{"formula": "hydrogen interstitial (H_i) in a-In-Ga-Zn-O with In:Ga:Zn = 3:1:2", "case": "in the -1 charge state, where hydrogen bonds to zinc at 1.70 Å and indium at 1.91 and 2.18 Å and sits 2.41 Å from the nearest oxygen", "xc": "r2SCAN", "remark": "a learned potential made the glass; this method's wavenumbers just missed their lab check", "highest harmonic wavenumber of H [cm-1]": 1425, "Bader charge of H [e]": -0.48}
{"formula": "short-circuited WN/wz-AlN/WN heterostructure (N-terminated electrodes, all layers (0001)-oriented)", "case": "8 cation planes thick, NiAs-type WN strained to fit the film, abrupt single-domain model, at the interface that the polarization points away from", "xc": "r2SCAN+rVV10", "remark": "not checked against measurements; an electrode reconstructed", "areal density of contacts from the film's N to the electrode's N [per nm²]": 8.6, "shortest length of contacts from the film's N to the electrode's N [Å]": 1.44, "mean length of contacts from the film's N to the electrode's N [Å]": 1.45, "areal density of contacts from the film's Al to the electrode's N [per nm²]": 5.1, "shortest length of contacts from the film's Al to the electrode's N [Å]": 1.97, "mean length of contacts from the film's Al to the electrode's N [Å]": 2.02}